{"compound": "hexagonal GaS", "system": "two-dimensional (2D) nanosheet, thickness 1 layer", "method": "PBE+D3(BJ)", "hole effective mass mh* harmonically averaged over directions [mₑ]": 3.578}
{"compound": "Hf3S4Se2", "space_group": "C2/m, no. 12", "system": "two-dimensional (2D) nanosheet, thickness 1 layer", "method": "PET-MAD-S 1.6+D3(BJ) (machine-learned potential)", "heat of formation [eV atom⁻¹]": -1.70}